Computed values

- Si(100)-(2×1), with one F on each dimer atom, etch step (*Si)2(*SiF)SiF + CF2(g) → (*Si)(*SiF)SiF-CF2-*Si (CF2 inserting into the Si-Si back bond), 1.18 nm² cell: r²SCAN+rVV10 (remark: its k-points omit Γ, so the gap may be too wide) highest occupied level of the slab (before the step, relative to vacuum) -6.77 eV, lowest unoccupied level of the slab (before the step, relative to vacuum) -5.34 eV
- H-covered AlN(0001), neutral Sb atom on N's site, three-quarter H coverage of the outermost atoms, 1.00 nm² cell: r²SCAN+rVV10 (remark: includes a rearrangement of the surface; its k-points omit Γ, so the gap may be too wide) highest occupied level of the slab (with Sb in the sixth atomic layer, relative to vacuum) -7.81 eV, lowest unoccupied level of the slab (with Sb in the sixth atomic layer, relative to vacuum) -4.28 eV
- amorphous SiO2 with a surface F coverage of 4.1 nm⁻², etch step (*O)SiF3 + *Si-F → *O-*Si + SiF4(g), where the two that stay were already bonded before the step (SiF4 leaving, with a neighbour's F; once the site has reacted with 1 HF), scission of the 1.61 Å bond at the Si with starting bonds Si-F 1.56, 1.57, 1.57 Å and Si-O 1.61 Å, in-plane cell area 1.45 nm²: r²SCAN+rVV10 (remark: one edge is a state of the slab's back; one patch of a glass that a learned potential made; one site of one small amorphous model; the surface is metastable, as it has a lower form) highest occupied level of the slab (before the step, relative to vacuum) -8.87 eV, lowest unoccupied level of the slab (before the step, relative to vacuum) -2.41 eV, highest occupied level of the slab (after the step, with any gaseous product gone, relative to vacuum) -8.30 eV, lowest unoccupied level of the slab (after the step, with any gaseous product gone, relative to vacuum) -2.91 eV
- Ge(111) with a single hydrogen atom chemisorbed on each first-layer germanium atom, etch step (*Ge)SiH(OH)2 + HF(g) → *GeH + SiHF(OH)2(g) (HF breaking the last Si-Ge back bond), A_cell = 1.25 nm²: r²SCAN+rVV10 (remark: its k-points omit Γ, so the gap may be too wide) highest occupied level of the slab (before the step, relative to vacuum) -5.02 eV, lowest unoccupied level of the slab (before the step, relative to vacuum) -3.53 eV, highest occupied level of the slab (after the step, with any gaseous product gone, relative to vacuum) -4.69 eV
- α-Al2O3(0001) hydroxylated to 5.1 terminal OH and 5.1 bridging OH per nm², etch step *Al + *OH + HBr(g) → *Al-Br + H2O(g) (HBr turning OH into H2O), A_cell = 1.37 nm²: r²SCAN+rVV10 (remark: other bonds change too) highest occupied level of the slab (after the step, with any gaseous product gone, relative to vacuum) -6.79 eV, lowest unoccupied level of the slab (after the step, with any gaseous product gone, relative to vacuum) -1.83 eV, change in the cell's outward dipole (after the step, with any gaseous product gone, from the surface before the step) 0.35 e Å
- β-Si3N4(0001) terminated with 6.0 NH2 and 6.0 NH groups per nm², reaction N-H* + N-InMe2* → (N)2InMe* + CH4 (later ligand exchange; following N-H* + InMe3 → N-InMe2* + CH4; the grafted In is bonded to one N and two NH2 of the surface), A_cell = 1.50 nm²: r²SCAN+rVV10 highest occupied level of the slab (before the step, relative to vacuum) -4.64 eV, lowest unoccupied level of the slab (before the step, relative to vacuum) -0.91 eV, change in the cell's outward dipole (at the transition state, from the surface before the step) 0.11 e Å
- hydroxylated m-HfO2(001) with 7.6 bridging OH per nm², reaction O-H* + O-Zr(NMe2)3* → (O)2Zr(NMe2)2* + HNMe2 (later ligand exchange; following O-H* + Zr(NMe2)4 → O-Zr(NMe2)3* + HNMe2; the grafted Zr is bonded to two O and one OH of the surface), A_cell = 1.06 nm²: r²SCAN+rVV10 highest occupied level of the slab (after the step, with any gaseous product gone, relative to vacuum) -5.10 eV, lowest unoccupied level of the slab (after the step, with any gaseous product gone, relative to vacuum) -1.59 eV, change in the cell's outward dipole (after the step, with any gaseous product gone, from the surface before the step) 0.13 e Å
- amorphous Si2N2O with 1.7 NH2, 3.4 OH and 3.4 NH per nm², etch step (*N)(*O)2Si(NH2) + HF(g) + NH3(g) → (*N)(*O)SiF(NH2) + *OH + NH3(g) (HF breaking the Si-O back bond, with NH3 as the proton's relay), at the Si that starts bonded to O at 1.63, O at 1.64, N at 1.71 and N at 1.72 Å, whose 1.63 Å bond breaks, 1.18 nm² cell: r²SCAN+rVV10 (remark: its edge-sharing tetrahedra may be unusually reactive; one patch of a glass that a learned potential made; one site of one small amorphous model; the surface is metastable, as it has a lower form) highest occupied level of the slab (after the step, with any gaseous product gone, relative to vacuum) -5.79 eV, lowest unoccupied level of the slab (after the step, with any gaseous product gone, relative to vacuum) -1.29 eV, change in the cell's outward dipole (after the step, with any gaseous product gone, from the surface before the step) -0.11 e Å
- Cl-covered Si0.5Ge0.5(100) surface (2×1, 1 Cl on each dimer atom), etch step (*Si)2GeCl2 + HCl(g) → (*Si)GeCl3 + *SiH (HCl breaking the Ge-Si back bond; once the site has reacted with 1 HCl), at the Ge atom initially bonded to two Cl (2.17, 2.19 Å) and two Si (2.41, 2.43 Å), 2.43 Å bond cleaved, 1.22 nm² surface cell: r²SCAN+rVV10 (remark: includes the strain of a crowded layer; its k-points omit Γ, so the gap may be too wide; one random arrangement of the alloy) highest occupied level of the slab (before the step, relative to vacuum) -6.32 eV, lowest unoccupied level of the slab (before the step, relative to vacuum) -4.85 eV
- clean GaAs(110) surface, etch step *AsH + HF(g) → F (on 1 Ga) + *AsH-H (HF splitting its H-F bond; once the site has reacted with 1 HF), A_cell = 1.35 nm²: r²SCAN+rVV10 (remark: its k-points omit Γ, so the gap may be too wide) highest occupied level of the slab (before the step, relative to vacuum) -5.75 eV, lowest unoccupied level of the slab (before the step, relative to vacuum) -4.04 eV